When an unsupported (100) nanosheet comprising 12 cationic layers of t-Hf₀.₅Zr₀.₅O₂ (P42/nmc) (3.6 x 3.6 x 5.2 Å reference cell for hkl, interleaved Hf and Zr planes, uncovered surfaces) is calculated with r2SCAN+rVV10 (remark: this method missed its lab check), the (d_1,2 − d_bulk)/d_bulk for cation planes numbered from the surface (mean over both sides of the slab) is -33.5 %, the (d_2,3 − d_bulk)/d_bulk for cation planes numbered from the surface (mean over both sides of the slab) is 34.5 %, the (d_3,4 − d_bulk)/d_bulk for cation planes numbered from the surface (mean over both sides of the slab) is -20.7 %, the (d_4,5 − d_bulk)/d_bulk for cation planes numbered from the surface (mean over both sides of the slab) is 19.4 %, the (d_5,6 − d_bulk)/d_bulk for cation planes numbered from the surface (mean over both sides of the slab) is -13.4 % and the (d_6,7 − d_bulk)/d_bulk for cation planes numbered from the surface (mean over both sides of the slab) is 14.1 %.